Calculated properties

Calculations on one Mo atom on a free-standing trigonal-prismatic (1H) WSe2 monolayer missing two adjacent Se atoms from its upper face with r2SCAN+rVV10 (remark: this method missed its lab check; the top is a crossing of two electronic states) yield an energy relative to the free atom (at the transition state for passing through) of -0.60 eV, an energy relative to bulk Mo (at the transition state for passing through) of 5.39 eV and an energy relative to an adatom on the pristine sheet (at the transition state for passing through) of 0.12 eV.

Calculations on one Ag atom on a free-standing pristine HfSe2 monolayer with the octahedral 1T structure with rev-vdW-DF2 on r2SCAN+rVV10 geometries (remark: the same calculation in r2SCAN+rVV10 missed its lab check; may not be converged) yield an energy relative to the free atom (at the transition state for passing through) of 0.83 eV.